{"compound": "Cu3Ga2O6Sc", "space_group": "C2/m, No. 12", "method": "PBEsol0", "calculated band gap [eV]": 3.56}